| Compound | Space group | System | Theory | Remark | Result |
|---|---|---|---|---|---|
| HfO2(-111) (monoclinic, fluorinated, F coverage 18.3 nm⁻²) | - | surface Hf atom (bonded to 5 F and 2 O, and to C of the adsorbate; 0.8 Å below the adsorbate-free surface's top heavy atom) beside intact adsorbed MgCp2, adsorbed at a surface density of 0.76 × 10¹⁴ per cm² | HSE06 ΔSCF on r2SCAN+rVV10 geometries | its lab check passed, but had no case like this; the surface is metastable, as it has a lower form; partly dissociated, with a bond stretched by over 18%; its calibration, in a metal, may not carry over; a bond of the surface opens; less sure, as electrons probably drifted into a level that the hole pulls down; less sure for a transition metal in a compound | EB(Hf 4f7/2) (adsorbate-free surface E_vac = 0, calibrated to one experimental line) 25.37 eV |
| amorphous In-Zn oxide (In:Zn = 1:2) | - | Zn atom (bonded to 4 O; 3.19 Å from the defect) at an O vacancy (charge +2; the missing O was bonded to 2 In and 1 Zn; nearest metals In at 2.1 Å, Zn at 2.2 Å, In at 2.3 Å, Zn at 2.6 Å and Zn at 3.2 Å) | LAK on r2SCAN geometries | such values missed their lab check; a learned potential made the glass | ⁶⁷Zn C_Q -21.7 MHz |
| Al3As4In | No. 215 | Ti_Al, alloy with ordered site occupancies | DD-RSH-CAM | this method missed its lab check | highest stable charge state 1 e; lowest value of q among the stable charge states -1 e |
| intermediate in the gas-phase protonolysis reaction IrClF5 + HCl → IrCl2F4 + HF | - | multiplicity 4, sole reacting bonds old Ir-F and new H-F | r2SCAN-D4//ωB97X-D3(BJ) | not checked against measurements; strong spin-orbit coupling is left out | H_rel (298 K, separated reactants as zero) 61.3 kJ mol⁻¹ |